Relaxed structures from a DFT study of B on Ga's site next to Be on Ga's site in GaN (P63mc)

They can include metastable forms and reference structures, such as a clean host or a free molecule. Learned potentials proposed many of the starting structures, and made any amorphous part.

A periodic cell (BBeGa148N150, net moment 1 μB), relaxed in HSE06:
300
Lattice="15.9242 0 0 -7.9621 13.7908 0 0 0 15.534" pbc="T T T"
Ga 6.367 1.824 0.001
Ga 7.961 4.597 -0.001
Ga -3.137 7.423 0.003
Ga -0.062 7.383 0.011
Ga 9.566 7.365 0.001
Ga -4.707 10.13 0.001
Ga 1.537 10.153 0.011
Ga -3.165 12.802 0.001
Ga -0.035 12.796 0.003
Ga -6.37 12.872 0
B -1.647 10.145 0.058
N -1.618 10.128 1.717
N 3.185 1.839 1.949
N 9.549 1.837 1.949
N 12.736 1.841 1.949
N -1.595 4.6 1.946
N 1.589 4.605 1.945
N 11.146 4.602 1.949
N -3.182 7.359 1.95
N 3.18 7.358 1.948
N 4.769 10.112 1.945
N 7.962 10.113 1.949
N -0.002 12.867 1.95
N 3.181 12.873 1.946
N -0.002 1.842 1.951
N 6.367 1.839 1.953
N 4.776 4.599 1.951
N 7.96 4.598 1.953
N -0.009 7.357 1.958
N 6.367 7.356 1.951
N 9.553 7.357 1.953
N -4.78 10.119 1.95
N 1.586 10.12 1.958
N -6.374 12.874 1.953
N -3.191 12.871 1.95
N 6.366 12.871 1.951
Ga -3.174 9.207 2.532
Ga -0.035 9.214 2.529
Ga -1.598 11.936 2.532
Ga 1.591 0.922 2.588
Ga 4.776 0.918 2.584
Ga 7.958 0.917 2.584
Ga 11.144 0.921 2.585
Ga 14.329 0.921 2.586
Ga -0.002 3.681 2.584
Ga 3.181 3.679 2.582
Ga 6.368 3.678 2.588
Ga 9.553 3.678 2.584
Ga 12.737 3.679 2.585
Ga -1.6 6.432 2.591
Ga 1.59 6.441 2.585
Ga 4.774 6.437 2.585
Ga 7.961 6.437 2.588
Ga 11.147 6.441 2.583
Ga 3.179 9.194 2.585
Ga 6.367 9.196 2.582
Ga 9.555 9.196 2.584
Ga -4.783 11.955 2.588
Ga 1.592 11.96 2.591
Ga 4.773 11.952 2.584
Ga 7.959 11.952 2.588
N 1.592 0.92 4.542
N 4.777 0.918 4.539
N 7.959 0.917 4.538
N 11.145 0.92 4.54
N 14.33 0.92 4.541
N -0.002 3.679 4.539
N 3.183 3.677 4.538
N 6.369 3.677 4.542
N 9.554 3.678 4.54
N 12.738 3.679 4.54
N -1.596 6.434 4.538
N 1.59 6.439 4.537
N 4.776 6.437 4.54
N 7.962 6.437 4.542
N 11.147 6.439 4.538
N -3.174 9.203 4.498
N -0.019 9.205 4.494
N 3.181 9.194 4.537
N 6.369 9.196 4.538
N 9.556 9.195 4.539
N -1.595 11.938 4.498
N -4.78 11.954 4.539
N 1.592 11.956 4.538
N 4.775 11.952 4.539
N 7.961 11.952 4.542
Ga -0.001 1.84 5.177
Ga 3.185 1.838 5.178
Ga 6.368 1.837 5.178
Ga 9.552 1.838 5.177
Ga 12.738 1.84 5.177
Ga -1.594 4.597 5.179
Ga 1.591 4.598 5.175
Ga 4.775 4.597 5.177
Ga 7.962 4.597 5.178
Ga 11.147 4.6 5.177
Ga -3.185 7.364 5.162
Ga -0.005 7.363 5.155
Ga 3.183 7.356 5.175
Ga 6.369 7.357 5.177
Ga 9.555 7.357 5.178
Ga -4.771 10.113 5.163
Ga -1.597 10.116 5.168
Ga 1.583 10.113 5.155
Ga 4.775 10.114 5.175
Ga 7.963 10.113 5.178
Ga -6.37 12.872 5.181
Ga -3.182 12.866 5.163
Ga -0.008 12.866 5.162
Ga 3.184 12.872 5.179
Ga 6.368 12.871 5.177
N 0.001 1.839 7.132
N 3.188 1.837 7.134
N 6.369 1.836 7.134
N 9.553 1.837 7.132
N 12.738 1.839 7.132
N -1.592 4.599 7.132
N 1.593 4.597 7.129
N 4.777 4.596 7.131
N 7.962 4.597 7.132
N 11.147 4.599 7.132
N -3.184 7.361 7.119
N -0.001 7.357 7.11
N 3.185 7.355 7.128
N 6.37 7.356 7.131
N 9.557 7.357 7.134
N -4.772 10.112 7.121
N -1.593 10.114 7.115
N 1.591 10.113 7.11
N 4.778 10.113 7.129
N 7.965 10.112 7.134
N -6.366 12.869 7.136
N -3.181 12.867 7.121
N -0.004 12.868 7.119
N 3.183 12.87 7.132
N 6.37 12.87 7.132
Ga 0.001 9.193 7.747
Ga 1.594 0.918 7.77
Ga 4.779 0.912 7.771
Ga 7.961 0.913 7.768
Ga 11.146 0.919 7.769
Ga 14.332 0.919 7.768
Ga 0.001 3.679 7.768
Ga 3.185 3.676 7.77
Ga 6.37 3.675 7.768
Ga 9.555 3.677 7.769
Ga 12.74 3.679 7.769
Ga -1.592 6.442 7.761
Ga 1.589 6.438 7.76
Ga 4.777 6.436 7.766
Ga 7.964 6.436 7.768
Ga 11.152 6.439 7.768
Ga -3.182 9.195 7.764
Ga 3.182 9.195 7.76
Ga 6.371 9.194 7.77
Ga 9.562 9.197 7.771
Ga -4.77 11.948 7.771
Ga -1.592 11.949 7.764
Ga 1.587 11.949 7.762
Ga 4.777 11.951 7.768
Ga 7.964 11.951 7.77
N 1.595 0.917 9.724
N 4.78 0.905 9.73
N 7.962 0.909 9.725
N 11.146 0.917 9.724
N 14.333 0.919 9.722
N 0.002 3.679 9.722
N 3.185 3.675 9.726
N 6.371 3.674 9.723
N 9.557 3.676 9.724
N 12.741 3.679 9.724
N -1.592 6.443 9.72
N 1.591 6.437 9.715
N 4.779 6.435 9.719
N 7.966 6.437 9.723
N 11.156 6.441 9.725
N -3.175 9.195 9.716
N 0.005 9.191 9.687
N 3.183 9.195 9.715
N 6.372 9.195 9.726
N 9.568 9.198 9.73
N -4.766 11.946 9.731
N -1.589 11.943 9.716
N 1.587 11.948 9.72
N 4.777 11.95 9.722
N 7.965 11.951 9.724
Ga 0.002 1.839 10.357
Ga 3.19 1.833 10.362
Ga 6.371 1.833 10.36
Ga 9.552 1.835 10.36
Ga 12.739 1.839 10.358
Ga -1.59 4.604 10.356
Ga 1.593 4.602 10.36
Ga 4.778 4.596 10.358
Ga 7.963 4.596 10.359
Ga 11.149 4.601 10.36
Ga -3.179 7.368 10.372
Ga 0.002 7.363 10.353
Ga 3.185 7.355 10.353
Ga 6.371 7.354 10.358
Ga 9.56 7.356 10.36
Ga -4.756 10.107 10.38
Ga -1.579 10.105 10.351
Ga 1.587 10.107 10.353
Ga 4.773 10.111 10.361
Ga 7.969 10.112 10.362
Ga -6.363 12.867 10.358
Ga -3.169 12.855 10.38
Ga -0.008 12.86 10.372
Ga 3.18 12.866 10.356
Ga 6.37 12.87 10.357
N 0.002 1.843 12.311
N 3.196 1.831 12.318
N 6.372 1.832 12.313
N 9.547 1.832 12.316
N 12.736 1.841 12.312
N -1.584 4.627 12.31
N 1.587 4.626 12.316
N 4.778 4.597 12.311
N 7.963 4.597 12.312
N 11.149 4.607 12.316
N -3.175 7.383 12.333
N 3.184 7.355 12.304
N 6.37 7.354 12.311
N 9.562 7.357 12.313
N 0.003 7.488 12.317
N -1.451 10.031 12.298
N 1.479 10.044 12.317
N -4.712 10.096 12.344
N 4.749 10.103 12.316
N 7.975 10.107 12.318
N -3.137 12.824 12.344
N -0.019 12.848 12.333
N 3.163 12.849 12.31
N -6.358 12.865 12.312
N 6.367 12.867 12.311
Be 0.009 9.189 12.473
Ga 1.596 0.917 12.945
Ga 11.139 0.906 12.941
Ga 14.331 0.92 12.944
Ga 0.001 3.69 12.941
Ga 3.18 3.685 12.943
Ga 6.369 3.672 12.945
Ga 9.557 3.676 12.946
Ga 12.747 3.691 12.941
Ga 4.771 6.439 12.943
Ga 7.966 6.439 12.945
Ga -1.558 6.491 12.928
Ga 1.559 6.496 12.932
Ga 3.116 9.193 12.932
Ga 6.361 9.194 12.943
Ga 1.561 11.895 12.928
Ga 4.767 11.946 12.941
Ga 7.966 11.95 12.945
Ga 4.793 0.889 12.95
Ga 7.956 0.897 12.951
Ga 11.163 6.452 12.951
Ga -3.055 9.219 12.998
Ga 9.588 9.195 12.95
Ga -1.549 11.828 12.998
Ga -4.761 11.943 12.951
N 1.592 0.92 14.898
N 4.793 0.871 14.905
N 7.94 0.867 14.906
N 11.141 0.917 14.895
N 14.33 0.921 14.898
N -0.003 3.685 14.895
N 3.178 3.68 14.899
N 6.367 3.67 14.9
N 9.556 3.677 14.901
N 12.738 3.684 14.895
N -1.596 6.444 14.884
N 4.763 6.444 14.899
N 7.968 6.442 14.9
N 1.546 6.488 14.896
N 11.181 6.481 14.906
N 3.117 9.208 14.896
N 6.364 9.198 14.899
N 9.604 9.205 14.905
N -4.782 11.955 14.9
N 1.583 11.951 14.884
N 4.769 11.951 14.895
N 7.962 11.952 14.898
N -2.956 9.341 15.002
N -1.606 11.68 15.002
N -0.287 9.36 15.269
Ga 0 1.843 15.531
Ga 3.193 1.825 15.528
Ga 9.541 1.822 15.53
Ga 12.734 1.842 15.528
Ga -1.597 4.606 15.525
Ga 1.581 4.62 15.524
Ga 4.774 4.599 15.532
Ga 11.155 4.617 15.53
Ga 3.164 7.367 15.53
Ga 6.366 7.357 15.532
Ga 4.752 10.112 15.524
Ga 7.978 10.113 15.528
Ga 3.175 12.871 15.525
Ga 6.366 12.869 15.531

A periodic cell (BBeGa148N150, charge -1), relaxed in HSE06:
300
Lattice="15.9242 0 0 -7.9621 13.7908 0 0 0 15.534" pbc="T T T"
Ga 6.369 1.822 0
Ga 7.962 4.597 -0.001
Ga 9.569 7.364 0
Ga -6.363 12.867 -0.001
N -1.588 10.111 1.676
N -1.593 4.596 1.95
N 1.59 4.602 1.947
N -3.182 7.358 1.944
N -0.008 7.361 1.926
N 3.183 7.356 1.948
N -4.771 10.116 1.945
N 1.583 10.116 1.926
N 4.772 10.112 1.947
N -3.185 12.864 1.945
N -0.001 12.867 1.944
N 3.185 12.872 1.95
N 0.001 1.839 1.953
N 3.188 1.836 1.95
N 6.369 1.838 1.953
N 9.55 1.837 1.951
N 12.738 1.84 1.953
N 4.777 4.598 1.953
N 7.961 4.598 1.954
N 11.147 4.601 1.951
N 6.368 7.355 1.953
N 9.555 7.356 1.953
N 7.966 10.112 1.95
N -6.37 12.871 1.953
N 6.369 12.87 1.953
Ga -3.144 9.215 2.506
Ga -0.032 9.212 2.499
Ga -1.59 11.906 2.506
Ga 1.594 0.92 2.587
Ga 4.78 0.909 2.581
Ga 7.958 0.909 2.581
Ga 11.145 0.917 2.586
Ga 14.331 0.92 2.586
Ga 0 3.682 2.584
Ga 3.181 3.679 2.582
Ga 6.368 3.676 2.588
Ga 9.555 3.677 2.584
Ga 12.74 3.68 2.586
Ga -1.587 6.441 2.571
Ga 1.579 6.448 2.568
Ga 4.771 6.439 2.586
Ga 7.962 6.438 2.588
Ga 11.154 6.444 2.581
Ga 3.167 9.199 2.568
Ga 6.366 9.196 2.582
Ga 9.564 9.196 2.581
Ga 1.591 11.945 2.571
Ga 4.774 11.95 2.584
Ga -4.776 11.951 2.582
Ga 7.962 11.951 2.587
N 1.593 0.919 4.543
N 4.778 0.915 4.537
N 7.96 0.916 4.537
N 11.146 0.919 4.542
N 14.331 0.92 4.543
N -0.001 3.679 4.541
N 3.183 3.677 4.54
N 6.369 3.677 4.543
N 9.555 3.677 4.541
N 12.739 3.679 4.542
N -1.593 6.435 4.527
N 1.589 6.439 4.528
N 4.775 6.437 4.542
N 7.962 6.437 4.543
N 11.149 6.439 4.537
N -3.169 9.203 4.485
N -0.016 9.203 4.481
N 3.18 9.195 4.528
N 6.369 9.196 4.54
N 9.558 9.195 4.537
N -1.592 11.934 4.485
N -4.778 11.952 4.535
N 1.593 11.953 4.527
N 4.776 11.952 4.541
N 7.963 11.952 4.543
Ga -0.004 7.367 5.149
Ga 1.58 10.111 5.149
Ga 0 1.841 5.178
Ga 3.187 1.837 5.177
Ga 6.369 1.835 5.176
Ga 9.552 1.836 5.176
Ga 12.738 1.84 5.178
Ga -1.592 4.603 5.177
Ga 1.591 4.604 5.175
Ga 4.775 4.598 5.177
Ga 7.962 4.597 5.178
Ga 11.148 4.601 5.176
Ga -3.178 7.367 5.155
Ga 3.178 7.359 5.173
Ga 6.367 7.357 5.177
Ga 9.557 7.357 5.176
Ga -4.763 10.11 5.157
Ga -1.591 10.112 5.159
Ga 4.77 10.111 5.175
Ga 7.964 10.112 5.177
Ga -6.367 12.87 5.179
Ga -3.175 12.861 5.157
Ga -0.007 12.859 5.155
Ga 3.179 12.868 5.177
Ga 6.368 12.87 5.178
N 0.001 1.84 7.133
N 3.187 1.838 7.133
N 6.369 1.836 7.132
N 9.552 1.837 7.132
N 12.738 1.839 7.133
N -1.592 4.604 7.133
N 1.592 4.602 7.132
N 4.776 4.597 7.132
N 7.962 4.597 7.133
N 11.147 4.599 7.132
N -3.181 7.361 7.116
N -0.002 7.359 7.106
N 3.179 7.358 7.13
N 6.368 7.356 7.132
N 9.557 7.357 7.132
N -4.77 10.111 7.117
N -1.592 10.113 7.109
N 1.588 10.112 7.106
N 4.772 10.111 7.132
N 7.964 10.111 7.133
N -6.366 12.869 7.134
N -3.179 12.866 7.117
N -0.003 12.865 7.116
N 3.179 12.868 7.133
N 6.369 12.87 7.133
Ga 1.594 0.919 7.77
Ga 4.779 0.91 7.769
Ga 7.961 0.909 7.767
Ga 11.145 0.916 7.77
Ga 14.331 0.92 7.769
Ga 0 3.682 7.77
Ga 3.182 3.679 7.771
Ga 6.368 3.676 7.768
Ga 9.555 3.677 7.77
Ga 12.741 3.681 7.77
Ga -1.587 6.449 7.772
Ga 1.581 6.445 7.774
Ga 4.771 6.439 7.768
Ga 7.963 6.438 7.768
Ga 11.155 6.442 7.767
Ga -3.177 9.196 7.768
Ga 0.001 9.193 7.757
Ga 3.171 9.199 7.774
Ga 6.366 9.195 7.771
Ga 9.563 9.197 7.769
Ga -4.768 11.947 7.767
Ga -1.59 11.944 7.768
Ga 1.584 11.94 7.772
Ga 4.773 11.949 7.77
Ga 7.963 11.951 7.77
N 1.594 0.918 9.724
N 4.778 0.907 9.727
N 7.961 0.91 9.723
N 11.145 0.916 9.724
N 14.332 0.919 9.723
N 0 3.68 9.723
N 3.181 3.678 9.726
N 6.368 3.676 9.723
N 9.556 3.677 9.724
N 12.741 3.681 9.724
N 1.577 6.447 9.729
N 4.773 6.438 9.721
N 7.963 6.438 9.723
N 11.154 6.441 9.723
N -1.585 6.45 9.73
N -3.173 9.197 9.716
N 0.001 9.193 9.688
N 3.167 9.201 9.729
N 6.367 9.197 9.726
N 9.565 9.199 9.727
N -4.768 11.947 9.727
N -1.589 11.94 9.716
N 1.583 11.938 9.73
N 4.775 11.95 9.723
N 7.964 11.951 9.724
Ga 0.001 1.842 10.359
Ga 3.189 1.836 10.362
Ga 6.37 1.833 10.36
Ga 9.551 1.834 10.361
Ga 12.738 1.84 10.359
Ga -1.589 4.612 10.361
Ga 1.588 4.612 10.365
Ga 4.775 4.599 10.359
Ga 7.962 4.597 10.359
Ga 11.149 4.602 10.361
Ga -3.177 7.37 10.375
Ga -0.003 7.396 10.419
Ga 3.175 7.36 10.362
Ga 6.366 7.356 10.359
Ga 9.559 7.357 10.36
Ga -4.753 10.106 10.378
Ga -1.565 10.097 10.386
Ga 1.555 10.095 10.419
Ga 4.762 10.11 10.365
Ga 7.966 10.111 10.362
Ga -6.363 12.867 10.357
Ga -3.167 12.854 10.378
Ga -0.009 12.857 10.375
Ga 3.173 12.861 10.361
Ga 6.367 12.869 10.359
N 0.002 1.842 12.312
N 3.194 1.835 12.318
N 6.37 1.835 12.312
N 9.547 1.834 12.316
N 12.736 1.841 12.313
N -1.588 4.619 12.312
N 1.586 4.624 12.319
N 4.776 4.599 12.312
N 7.961 4.597 12.313
N 11.147 4.605 12.316
N -3.181 7.378 12.33
N 3.18 7.358 12.31
N 6.367 7.355 12.312
N 9.558 7.356 12.312
N -4.727 10.098 12.338
N -1.485 10.051 12.306
N 4.751 10.105 12.319
N 7.97 10.107 12.318
N -3.146 12.836 12.338
N -6.36 12.866 12.311
N -0.018 12.856 12.33
N 3.167 12.856 12.312
N 6.367 12.868 12.312
N -0.01 7.488 12.365
N 1.473 10.055 12.365
Ga 1.596 0.917 12.945
Ga 4.79 0.892 12.95
Ga 11.14 0.907 12.944
Ga 14.331 0.92 12.946
Ga -0.001 3.691 12.944
Ga 3.177 3.687 12.946
Ga 6.366 3.674 12.946
Ga 9.556 3.677 12.947
Ga 12.746 3.69 12.944
Ga 4.764 6.443 12.945
Ga 7.963 6.44 12.946
Ga -1.56 6.487 12.942
Ga 1.548 6.5 12.945
Be -0.066 9.232 12.938
Ga 3.107 9.2 12.945
Ga 6.357 9.196 12.946
Ga 9.584 9.196 12.95
Ga -4.761 11.942 12.947
Ga 1.564 11.898 12.942
Ga 4.765 11.946 12.944
Ga 7.965 11.95 12.945
Ga 7.955 0.897 12.951
Ga 11.163 6.453 12.951
Ga -3.065 9.221 12.993
Ga -1.556 11.835 12.993
N 1.594 0.917 14.899
N 4.795 0.868 14.905
N 7.943 0.872 14.905
N 11.144 0.916 14.898
N 14.332 0.919 14.9
N -0.002 3.681 14.897
N 3.178 3.678 14.902
N 6.367 3.67 14.901
N 9.557 3.676 14.903
N 12.74 3.682 14.898
N -1.596 6.437 14.892
N 4.767 6.442 14.901
N 7.968 6.441 14.901
N 1.552 6.482 14.902
N 11.178 6.476 14.905
N 3.124 9.206 14.902
N 6.366 9.199 14.902
N 9.608 9.204 14.905
N -0.254 9.341 14.915
N -4.776 11.951 14.896
N 1.59 11.954 14.892
N 4.773 11.952 14.897
N 7.965 11.951 14.899
N -2.951 9.326 14.983
N -1.59 11.684 14.983
Ga 0.003 1.843 15.531
Ga 3.196 1.823 15.529
Ga 9.542 1.82 15.53
Ga 12.735 1.841 15.531
Ga -1.591 4.612 15.528
Ga 1.578 4.629 15.524
Ga 4.772 4.599 15.532
Ga 11.157 4.617 15.53
Ga -3.13 7.419 15.528
Ga 3.161 7.369 15.527
Ga 6.365 7.358 15.532
Ga -0.061 7.468 15.485
Ga -4.688 10.123 15.529
B -1.562 10.096 15.5
Ga 1.463 10.11 15.485
Ga 4.742 10.11 15.524
Ga 7.981 10.111 15.529
Ga -3.149 12.789 15.529
Ga -0.028 12.791 15.528
Ga 3.172 12.862 15.528
Ga 6.367 12.867 15.531

A periodic cell (BBeGa148N150, net moment 1 μB), relaxed in DD-r2SCAN (18.4% exact exchange):
300
Lattice="15.8551 0 0 -7.9275 13.7309 0 0 0 15.4707" pbc="T T T"
Ga 6.339 1.817 0
Ga -0.06 7.348 0.008
Ga 9.523 7.333 0
Ga -3.125 7.39 0.002
Ga -4.69 10.086 0
Ga 1.533 10.108 0.008
Ga -3.152 12.749 0
Ga -0.035 12.742 0.002
Ga -6.343 12.816 0
B -1.642 10.101 0.056
N -1.611 10.084 1.713
N -0.003 1.834 1.942
N 3.17 1.831 1.939
N 6.339 1.831 1.944
N 9.507 1.829 1.94
N 12.68 1.833 1.94
N -1.589 4.58 1.937
N 1.582 4.585 1.936
N 4.754 4.579 1.942
N 7.925 4.578 1.943
N 11.096 4.582 1.94
N -3.169 7.328 1.94
N -0.01 7.326 1.947
N 3.166 7.326 1.939
N 6.339 7.324 1.942
N 9.511 7.326 1.944
N -4.76 10.075 1.941
N 1.578 10.076 1.947
N 4.748 10.068 1.936
N 7.926 10.07 1.939
N -6.347 12.818 1.944
N -3.178 12.815 1.941
N -0.003 12.811 1.94
N 3.166 12.817 1.937
N 6.338 12.816 1.942
Ga -3.161 9.168 2.522
Ga -0.036 9.174 2.519
Ga -1.593 11.884 2.522
Ga 1.583 0.918 2.576
Ga 4.754 0.914 2.573
Ga 7.922 0.913 2.572
Ga 11.095 0.917 2.574
Ga 14.266 0.917 2.574
Ga -0.003 3.665 2.572
Ga 3.167 3.663 2.571
Ga 6.339 3.662 2.577
Ga 9.511 3.662 2.573
Ga 12.681 3.663 2.574
Ga -1.593 6.405 2.578
Ga 1.582 6.413 2.573
Ga 4.753 6.41 2.574
Ga 7.926 6.41 2.577
Ga 11.098 6.413 2.572
Ga 3.164 9.154 2.573
Ga 6.338 9.156 2.571
Ga 9.513 9.157 2.573
Ga -4.763 11.904 2.577
Ga 1.584 11.908 2.578
Ga 4.752 11.9 2.572
Ga 7.924 11.901 2.576
N 1.584 0.916 4.523
N 4.755 0.914 4.519
N 7.924 0.914 4.518
N 11.096 0.916 4.52
N 14.267 0.916 4.521
N -0.002 3.664 4.519
N 3.168 3.662 4.518
N 6.34 3.661 4.523
N 9.512 3.662 4.52
N 12.682 3.663 4.52
N -1.589 6.407 4.518
N 1.582 6.411 4.517
N 4.754 6.409 4.52
N 7.927 6.409 4.523
N 11.098 6.411 4.518
N -3.161 9.163 4.479
N -0.019 9.165 4.475
N 3.166 9.155 4.517
N 6.34 9.156 4.518
N 9.514 9.155 4.519
N -4.76 11.902 4.519
N -1.589 11.887 4.479
N 1.584 11.904 4.518
N 4.753 11.901 4.519
N 7.926 11.9 4.523
Ga -3.171 7.333 5.14
Ga -0.005 7.331 5.134
Ga -4.752 10.069 5.142
Ga -1.591 10.072 5.146
Ga 1.575 10.069 5.134
Ga -3.169 12.811 5.142
Ga -0.009 12.811 5.14
Ga -0.001 1.832 5.155
Ga 3.171 1.83 5.156
Ga 6.34 1.83 5.156
Ga 9.51 1.83 5.155
Ga 12.682 1.832 5.155
Ga -1.588 4.577 5.156
Ga 1.583 4.579 5.153
Ga 4.754 4.577 5.155
Ga 7.926 4.577 5.156
Ga 11.097 4.58 5.155
Ga 3.169 7.324 5.153
Ga 6.34 7.325 5.155
Ga 9.513 7.325 5.156
Ga 4.754 10.07 5.153
Ga 7.928 10.069 5.156
Ga -6.343 12.816 5.159
Ga 3.169 12.817 5.156
Ga 6.34 12.816 5.155
N 0 1.831 7.101
N 3.173 1.829 7.103
N 6.341 1.828 7.103
N 9.511 1.829 7.102
N 12.682 1.831 7.101
N -1.586 4.579 7.102
N 1.585 4.577 7.099
N 4.756 4.576 7.101
N 7.927 4.577 7.102
N 11.098 4.579 7.102
N -3.171 7.329 7.088
N -0.001 7.325 7.08
N 3.17 7.323 7.098
N 6.342 7.324 7.101
N 9.515 7.325 7.103
N -4.752 10.068 7.091
N -1.587 10.07 7.086
N 1.583 10.069 7.08
N 4.756 10.069 7.099
N 7.93 10.068 7.103
N -6.339 12.813 7.105
N -3.168 12.811 7.091
N -0.005 12.812 7.088
N 3.168 12.814 7.102
N 6.342 12.815 7.101
Ga 1.586 0.915 7.737
Ga 4.757 0.908 7.739
Ga 7.926 0.909 7.736
Ga 11.097 0.915 7.737
Ga 14.269 0.915 7.735
Ga 0 3.663 7.735
Ga 3.17 3.661 7.737
Ga 6.342 3.66 7.735
Ga 9.513 3.661 7.737
Ga 12.684 3.663 7.737
Ga -1.586 6.414 7.729
Ga 1.582 6.41 7.728
Ga 4.756 6.408 7.733
Ga 7.929 6.409 7.735
Ga 11.103 6.412 7.736
Ga -3.169 9.155 7.732
Ga 0 9.153 7.715
Ga 3.167 9.156 7.728
Ga 6.342 9.155 7.737
Ga 9.52 9.157 7.739
Ga -4.751 11.896 7.738
Ga -1.586 11.897 7.732
Ga 1.58 11.897 7.729
Ga 4.755 11.899 7.735
Ga 7.928 11.899 7.737
N 0.005 9.151 9.648
N 1.587 0.913 9.683
N 4.759 0.902 9.689
N 7.927 0.905 9.684
N 11.097 0.913 9.683
N 14.27 0.915 9.681
N 0.001 3.663 9.681
N 3.17 3.659 9.684
N 6.343 3.658 9.681
N 9.515 3.66 9.683
N 12.685 3.663 9.683
N -1.585 6.415 9.679
N 1.583 6.409 9.675
N 4.757 6.407 9.678
N 7.931 6.409 9.681
N 11.107 6.413 9.684
N -3.162 9.155 9.675
N 3.168 9.155 9.675
N 6.344 9.155 9.684
N 9.526 9.158 9.689
N -4.747 11.894 9.69
N -1.583 11.891 9.675
N 1.579 11.896 9.679
N 4.755 11.898 9.681
N 7.93 11.899 9.683
Ga 0.001 1.831 10.314
Ga 3.175 1.826 10.319
Ga 6.343 1.826 10.317
Ga 9.51 1.827 10.317
Ga 12.683 1.831 10.315
Ga -1.584 4.584 10.313
Ga 1.585 4.582 10.317
Ga 4.757 4.576 10.315
Ga 7.928 4.576 10.315
Ga 11.1 4.581 10.317
Ga -3.166 7.335 10.329
Ga 0.002 7.33 10.311
Ga 3.17 7.323 10.31
Ga 6.343 7.323 10.315
Ga 9.518 7.325 10.317
Ga -4.736 10.063 10.337
Ga -1.573 10.062 10.308
Ga 1.58 10.064 10.311
Ga 4.752 10.067 10.317
Ga 7.934 10.068 10.319
Ga -6.336 12.812 10.314
Ga -3.156 12.8 10.337
Ga -0.009 12.805 10.329
Ga 3.166 12.81 10.313
Ga 6.342 12.814 10.314
N -1.449 9.99 12.248
N 0.002 1.835 12.26
N 3.182 1.823 12.266
N 6.343 1.824 12.262
N 9.505 1.824 12.264
N 12.68 1.833 12.26
N -1.578 4.606 12.258
N 1.58 4.605 12.265
N 4.757 4.577 12.26
N 7.927 4.577 12.261
N 11.1 4.587 12.264
N 3.17 7.323 12.253
N 6.342 7.322 12.26
N 9.519 7.325 12.262
N -3.162 7.351 12.281
N 0.003 7.451 12.266
N 1.476 10.003 12.266
N -4.694 10.052 12.292
N 4.729 10.06 12.265
N 7.939 10.063 12.266
N -6.331 12.809 12.26
N -3.125 12.769 12.292
N -0.02 12.793 12.281
N 3.149 12.794 12.258
N 6.339 12.812 12.26
Be 0.008 9.149 12.427
Ga 1.589 0.913 12.891
Ga 4.771 0.886 12.896
Ga 7.921 0.894 12.897
Ga 11.091 0.903 12.888
Ga 14.268 0.916 12.891
Ga 0 3.673 12.888
Ga 3.166 3.668 12.89
Ga 6.341 3.657 12.891
Ga 9.514 3.66 12.892
Ga 12.691 3.674 12.888
Ga 4.75 6.411 12.889
Ga 7.931 6.411 12.891
Ga 11.114 6.424 12.897
Ga -1.553 6.461 12.875
Ga 1.553 6.466 12.878
Ga -3.046 9.178 12.944
Ga 3.104 9.153 12.878
Ga 6.334 9.154 12.89
Ga 9.545 9.155 12.896
Ga -1.544 11.779 12.944
Ga 1.555 11.845 12.875
Ga -4.742 11.891 12.898
Ga 4.746 11.894 12.888
Ga 7.931 11.898 12.891
N 1.584 0.916 14.836
N 4.771 0.869 14.842
N 7.905 0.864 14.844
N 11.092 0.914 14.833
N 14.267 0.917 14.836
N -0.004 3.669 14.833
N 3.164 3.664 14.837
N 6.339 3.654 14.838
N 9.514 3.661 14.839
N 12.682 3.667 14.833
N -1.591 6.416 14.822
N 4.742 6.416 14.837
N 7.932 6.414 14.838
N 1.541 6.458 14.834
N 11.131 6.452 14.844
N 3.105 9.167 14.834
N 6.336 9.158 14.837
N 9.56 9.164 14.842
N -4.762 11.903 14.838
N 1.576 11.9 14.822
N 4.748 11.9 14.833
N 7.926 11.901 14.836
N -2.949 9.298 14.937
N -1.6 11.636 14.937
N -0.28 9.316 15.196
Ga -0.001 1.835 15.467
Ga 3.178 1.818 15.464
Ga 9.499 1.815 15.466
Ga 12.678 1.834 15.464
Ga -1.591 4.585 15.461
Ga 1.574 4.599 15.46
Ga 4.752 4.579 15.468
Ga 7.926 4.578 15.469
Ga 11.105 4.597 15.466
Ga 3.151 7.335 15.466
Ga 6.338 7.325 15.468
Ga 4.732 10.068 15.46
Ga 7.942 10.069 15.464
Ga 3.161 12.816 15.461
Ga 6.337 12.813 15.467
